Computed values

At the r2SCAN+rVV10 level, a Zn-for-Pd substitution (Zn_Pd) in CoPdNi2 intermetallic [P-6m2] (1 out of 9) shows an average DOS within approximately ±0.4 eV of the Fermi level of 1.016 states/eV per atom, a spin polarization ratio near the Fermi energy of -68.72 % and a largest atomic spin magnetic moment of 2.094 Bohr magnetons.

According to vdW-DF2, a (11-20) slab of Ir2CoPt intermetallic [R3m] (film thickness 8.1 Å) has an average DOS within approximately ±0.2 eV of the Fermi level of 1.360 states/eV per atom, a spin polarization ratio near the Fermi energy of -13.14 % and a largest atomic spin magnetic moment of 1.921 Bohr magnetons.

According to DFT (r2SCAN), a (10-10) thin film of La3RuIn intermetallic (thickness ≈ 13 Å, indices referred to the ordered cell, Y substituted for the outermost La) has an average DOS within approximately ±0.2 eV of the Fermi level of 0.727 states/eV per atom.

According to rev-vdW-DF2, MoRu3Al2 intermetallic [Cmmm] has an average DOS within approximately ±0.4 eV of the Fermi level of 0.397 states/eV per atom.

At the PBEsol+DMFT level, Hf4Zr4Ir4CoNi3 [P-43m] shows a largest lasting magnetic moment of any d shell in the paramagnetic regime of 0.701 Bohr magnetons, a largest instantaneous d-electron local moment of 1.509 Bohr magnetons and a mass enhancement m*/m of 1.274.

According to DFT (LDA), a neutral missing Y atom (v_Y) (3-fold site) in yttrium nitride Y3N2 [R-3m] (N-rich environment, 35 atoms per supercell) (remark: doubtful: it includes the strain energy of another functional's geometry) has an E_form of 0.27 eV.

According to DFT (PBEsol), an Al-for-Ge substitution (Al_Ge) (site 7 of 7) in Pt5Ni3Ge7Si [Pm] (1 out of 21) has an average DOS within approximately ±0.4 eV of the Fermi level of 0.298 states/eV per atom.

At the vdW-DF-cx level, ordered Mg0.25Hg0.5Zn0.25Te (11-20) [R3m] (film thickness 4.5 Å) shows an electron affinity of 3.24 eV.

At the DFT (PBEsol) level, Rb2PdP2 [Cmcm] shows a formation energy of -0.52 eV/atom.

At the hybrid DFT (HSE06) level, a 2D sheet of lithium tin bromide LiSnBr3 [Cmc2_1] (2-layer stack) shows a calculated band gap of 3.59 eV.

At the PET-OMAD-S (machine-learned potential) level, ZrAu4 intermetallic [I4/mmm] shows an isotropic shear modulus μ (Hill approximation) of 29.68 GPa, a Young's modulus (Voigt–Reuss–Hill average) of 83.68 GPa and a Poisson's ratio (Voigt–Reuss–Hill average) of 0.410.

According to r2SCAN+rVV10, a neutral Sc-on-Co antisite defect (Sc_Co) in Sc4RuCo intermetallic [I422] (24-atom simulation cell) has an average DOS within approximately ±0.4 eV of the Fermi level of 1.006 states/eV per atom.

According to r2SCAN+rVV10, orthorhombic bismuth manganese trioxide (100) (film thickness 11.2 Å) has an electron affinity of 4.76 eV.

At the PBEsol+DMFT level, a neutral Fe vacancy in MgFeIr2 [Fm-3m] (32-atom cell) shows a largest lasting magnetic moment of any d shell in the paramagnetic regime of 2.838 Bohr magnetons and a largest instantaneous d-electron local moment of 3.006 Bohr magnetons.

At the HSE12 level, a (110) film of TaMn (about 13 Å thick) (remark: doubtful) shows a vacuum work function of 4.85 eV.

According to DFT (PBEsol), a Sr-for-Ba substitution (Sr_Ba) (10-fold site) in barium vanadium oxide Ba3VO5 [I4/mcm] (1 out of 12) has a ΔE_sub of 0.36 eV.

At the DFT (r2SCAN) level, the vanadium iron sulfide VFe2S4 [Pm] shows a mean atomic volume of 15.8 Å3/atom.

At the r2SCAN50 level, ordered Na0.5Li0.5O [P-6m2] shows a calculated band gap of 7.67 eV.

At the r2SCAN+D3(BJ)-ATM level, Sc2BiSbSe6 [Cm] shows a formation energy of -1.14 eV/atom.

According to HISS, a (100) slab of lanthanum hafnium arsenide La4HfAs5 [I4] (film thickness 18.8 Å) has a calculated band gap of 0.00 eV.

According to SevenNet-l3i5 (machine-learned potential), CsHgFCl2 [P21/m] has a formation energy of -1.50 eV/atom.

According to rev-vdW-DF2, CdSbO2Cl [P2_1/m] has a harmonic average of the effective mass of holes over crystal directions of 1.146 m₀.

At the SevenNet-l3i5 (machine-learned potential) level, a neutral Sn interstitial (Sn_i) in Cd2SnSi2O8 [C2/m] (26-atom cell, μi = μi(pure element)) shows an E_form of -0.05 eV.

According to HSE12, P substituting for C in V4SnC2Se [P-6m2] (1 in 8) has an average DOS within approximately ±0.4 eV of the Fermi level of 0.288 states/eV per atom.